Crystal; System; Functional; Remark; ω_soft (E ∥ a) [cm-1]; Frequency of the soft mode polarized along b [cm-1]; Soft-mode wavenumber along c [cm-1]; Proportion of the ionic dielectric response along a arising from the soft phonon; Relative contribution of the soft mode to the lattice dielectric constant along b; Soft-mode fraction of the ionic dielectric tensor component ε_ion,cc
perovskite SrZrO3 with 2 La for Sr and 1 Sr vacancy in 8 formula units; lowest arrangement found, stress-free, space group Pm, pseudocubic axes a ≤ b ≤ c; r2SCAN+rVV10; "this method missed its lab check; the cell is polar, so this may be a frozen ferroelectric's response"; 229; 225; 230; 0.15; 0.18; 0.10
(Sc, F) co-substituted perovskite BaZrO3 (1 Sc on Zr sites and 1 F on O sites per 8 formula units); lowest-energy configuration found, zero stress, space group Pm, pseudocubic axes with a ≤ b ≤ c; r2SCAN+rVV10; "this method missed its lab check; the cell is polar, so this may be a frozen ferroelectric's response; its symmetry isn't settled"; 115; 117; 109; 0.38; 0.37; 0.48
rutile TiO2 with 2 In for Ti and 1 W for Ti in 16 formula units; lowest arrangement found, stress-free, space group P1, the ideal rutile cell's axes a ≤ b; DFT (LDA); "the same calculation in r2SCAN+rVV10 missed its lab check; the rutile cell can't hold a distortion that may lower it; undoped rutile TiO2 comes out much too soft"; 143; 129; 77; 0.25; 0.13; 0.22
Zn/Ta co-substituted anatase TiO2 with 4 Zn and 8 Ta on the Ti sublattice per 12 f.u.; stress-free P-1 cell, most stable atomic arrangement found, axes from the ideal anatase unit cell (a ≤ b); DFT-PBEsol; the same calculation in r2SCAN+rVV10 missed its lab check; 230; 173; 155; 0.13; 0.15; 0.15
Sc/Mo co-substituted rutile TiO2 (2 Sc and 1 Mo per 16 f.u., each replacing one Ti); lowest-energy arrangement found, fully relaxed cell, space group Fmm2, axes of the ideal rutile cell with a ≤ b; DFT (LDA); "the same calculation in r2SCAN+rVV10 missed its lab check; the rutile cell can't hold a distortion that may lower it; functionals give different space groups; the cell is polar, so this may be a frozen ferroelectric's response; undoped rutile TiO2 comes out much too soft"; 41; 41; 55; 0.25; 0.25; 0.67
8-formula-unit PbTiO3 perovskite supercell with 1 Zr substituted for Ti; space group P4mm, zero stress, pseudocubic axes with a ≤ b ≤ c; DFT-PBEsol; "the same calculation in r2SCAN+rVV10 missed its lab check; functionals give different forms of the perovskite cell; the cell is polar, so this may be a frozen ferroelectric's response"; 82; 82; 149; 0.60; 0.60; 0.42
TiO2:In (rutile, 2 In_Ti + 1 V_O in 16 f.u.); lowest in energy of the arrangements tried, relaxed to σ_ij = 0, P1 space group, indexed on the ideal rutile cell with a ≤ b; r2SCAN+rVV10; "this method missed its lab check; the rutile cell can't hold a distortion that may lower it; undoped rutile TiO2 comes out much too soft"; 225; 132; 67; 0.19; 0.12; 0.50
perovskite SrHfO3 with 1 W for Hf and 1 Sr vacancy in 8 formula units; lowest arrangement found, stress-free, space group P1, pseudocubic axes a ≤ b ≤ c; DFT-PBEsol; "the same calculation in r2SCAN+rVV10 missed its lab check; the cell is polar, so this may be a frozen ferroelectric's response"; 63; 210; 96; 0.11; 0.10; 0.07